Computed values

CSi3 in R3m | GFN1-xTB (tight binding) | DOS within ~0.4 eV of E_F: 0.116 states/eV per atom
ZrNbC2 in R-3m, neutral Nb vacancy, 28-atom cell | LAK | DOS within ~0.4 eV of E_F: 0.235 states/eV per atom
ReWO6 in P4/mmm, vanadium incorporated on the W sublattice, 1/4 substitution | PBE (remark: doubtful) | DOS within ~0.4 eV of E_F: 0.157 states/eV per atom
W3NbS8 in Pmm2, As_S (site 3 of 4), 1/16 substitution | PBE+D3(BJ) | DOS within ~0.4 eV of E_F: 0.293 states/eV per atom
Sn4P3 in R-3m | SCAN (remark: doubtful) | DOS within ~0.4 eV of E_F: 0.289 states/eV per atom
ordered PtPdGe0.5Si0.5 in Cm, Sb_Si (next to 4 Pd and 4 Pt), 1/6 substitution | LDA | DOS within ~0.4 eV of E_F: 0.289 states/eV per atom
GaRhLi2 in F-43m | r2SCAN | DOS within ~0.4 eV of E_F: 0.311 states/eV per atom
ZrTi2SSe5 in P3m1 | r2SCAN | DOS within ~0.4 eV of E_F: 0.196 states/eV per atom
NiTe2 in C2/m, Co_Ni, biaxial ε_∥ = -0.75% on (10-10), doping level 1/8 | rev-vdW-DF2 | DOS within ~0.4 eV of E_F: 0.516 states/eV per atom
ordered PtPdGe0.5Sn0.5 in Pmmm | PBEsol | DOS within ~0.4 eV of E_F: 0.290 states/eV per atom
orthorhombic NiGe, (010) slab, film thickness 5.2 Å | PBE | DOS within ~0.4 eV of E_F: 0.572 states/eV per atom
Sn3TiS4Te4 in R3m | LDA | DOS within ~0.4 eV of E_F: 0.427 states/eV per atom
Nb2SC MAX phase, O_C, 1/8 substitution | PBEsol | DOS within ~0.4 eV of E_F: 0.476 states/eV per atom
TlNi2Se2 in I4/mmm, S_Se, 1/10 substitution | PBEsol | DOS within ~0.4 eV of E_F: 0.929 states/eV per atom
Y2CH2 in P-3m1, N substituting for C, 1 in 6 | vdW-DF-C09 | DOS within ~0.4 eV of E_F: 0.189 states/eV per atom
C15 Al2Y, neutral V_Y, cell size N_atoms = 24 | PBE (remark: doubtful) | DOS within ~0.4 eV of E_F: 0.462 states/eV per atom